Computed values

## Zn2PI (R3m)
rVV10 results
remark: doubtful: it includes the strain energy of another functional's geometry
E_form: -0.4 eV atom⁻¹

## WMoN2 (P-3m1), superlattice period 3 + 3
PET-OMat-S (machine-learned potential) results
E_form: -0.4 eV atom⁻¹